LAK on r2SCAN geometries run on a-InGaZnO₄ (cooling rate 270 K/ps), O atom (bonded to 1 In, 1 Ga and 1 Zn; 1.98 Å from the defect) at interstitial H (charge +1; as a hydroxyl; nearest metals Zn at 2.3 Å, In at 2.5 Å, Zn at 2.8 Å, In at 2.9 Å and Zn at 3.1 Å) (remark: such values missed their lab check; a learned potential made the glass) finished: C_Q(¹⁷O) = 4.50 MHz